{"compound": "beryllium copper tin telluride (BeCu2SnTe4)", "space_group": "I-4, no. 82", "method": "DFT (PBEsol)", "cell volume per atom [Å³ per atom]": 26}